Simulation summary

Compound	Symmetry	Case	Method	Remark	Result
AgPdZn₂	Fm3̄m, no. 225	(110) slab, 8.7 Å film	HISS	doubtful: it includes the strain energy of another functional's geometry	γ_surf 1.08 J m⁻²
Ge₂Si₂TaTi₃	Pmm2, no. 25	niobium atom occupying a tantalum lattice site, 1 in 4	r²SCAN+SOC	doubtful: it includes the strain energy of another functional's geometry	energy of substitution -0.31 eV
Ag₂F₆Ir	P3̄1m, no. 162	neutral fluorine monovacancy, 27-atom cell, from the pure elements	GGA-PBEsol	-	ΔEf 3.70 eV
MgLa2Co2	Immm	-	GGA-PBEsol	-	calculated band-gap energy 0.00 eV